Calculated properties

Task: estimate the DFT-r2SCAN result for a neutral O vacancy in La2O (P4/mmm) (24-atom cell).
Answer: mean outward displacement of first-shell atoms from the defect site 0.115 Å and largest host-atom relaxation distance 0.147 Å

Q: What does DFT (LDA) give for Pt5PdFe2 (I4/mmm) (remark: not the ground state)?
A: The Debye characteristic temperature from elastic data is 332.2 K.

Task: estimate the DFT-r2SCAN result for the GaCoRuGe (110) surface (F-43m) (10.4 Å film).
Answer: density of states N(E) averaged over approximately E_F ± 0.2 eV 0.458 states/eV per atom

Q: What does HSE12 give for the (110) surface of Ti3FeIr2 (P4/mmm) (10.3 Å film)?
A: The calculated E_gap is 0.00 eV.

Q: What does DFT-HSE06 give for a neutral In vacancy in InPdU (P31m) (27-atom cell, from the pure elements) (remark: doubtful: it includes the strain energy of another functional's geometry)?
A: The E_f is 2.86 eV.

Task: estimate the DFT-HSE06 result for the scheelite-type VScO4 (001) surface (7.9 Å film).
Answer: VBM depth below vacuum 8.90 eV

Task: estimate the DFT-PBEsol result for the (101) surface of rutile WO2 (P42/mnm) (9.4 Å film).
Answer: surface energy σ 1.27 J m-2

Q: What does DFT-HSE06 give for AlRaSiH (P3m1)?
A: The strong optical absorption onset E_onset at 10 μm⁻¹ is 1.796 eV, the reflectivity at 589 nm is 38.06 %, the index of refraction at 589 nm is 4.135, the k at 589 nm is 0.578, the index of refraction at 193 nm is 1.097 and the k at 193 nm is 2.086.

Task: estimate the HLE16 result for the Ba2H3I (11-20) surface (P-3m1) (11.1 Å film).
Answer: VBM depth below vacuum 4.65 eV

Q: What does DFT-r2SCAN give for CuAsSe (Pnma)?
A: The density of states N(E) averaged over approximately E_F ± 0.4 eV is 0.128 states/eV per atom.

Q: What does DFT-HSE06 give for chalcopyrite-type ZnGeP2?
A: The calculated largest eigenvalue gap in the neighborhood of the Fermi level is 1.926 eV and the calculated E_gap (HOMO-LUMO) is 1.926 eV.
In experiments on ZnGeP2 (I-42d), the band gap is 2.2 eV (chalcopyrite, 298 K).

Task: estimate the PET-OMat-S+D3(BJ) (machine-learned potential) result for Zr2Hf3SSe9 (Cm).
Answer: lowest zone-centre optic mode frequency (negative when imaginary) 35.96 1/cm